Within Stillinger-Weber (force field), Hg3SSe2 (space group I-4m2) is found to have an elastic tensor component C44 of 24.66 GPa, a Poisson's ratio (Voigt–Reuss–Hill average) of 0.339, a longitudinal wave speed cL in a polycrystal of 3.218 km s⁻¹, a transverse sound velocity vt of the polycrystalline aggregate of 1.587 km s⁻¹ and a θD from the mean sound velocity of 176.7 K. Within PET-OMat-S (machine-learned potential), ordered Cd0.5Zn0.5WO4 (space group P2) (+1.5% uniaxial strain parallel to [010]) is found to have an average volume per atom of 12.5 Å3/atom.